monoclinic ZrO₂ in P2₁/c, magnesium–chlorine complex (Mg_Zr–Cl_O), charge -2, spin 1/2, on the O site with 3 Zr at a mean 2.09 Å, about C1 symmetry, nucleus: Zr with 7 O at 2.07 to 2.27 Å, 3.18 Å from the atom with the most spin
functional: PBEsol on HSE06 geometries
remark: hardly checked against measurements for such a metal; the orbital term is left out, and may be large; the isotropic part lacks core polarization
axial ⁹¹Zr hyperfine coupling b (A∥ = a + 2b): -6.54 MHz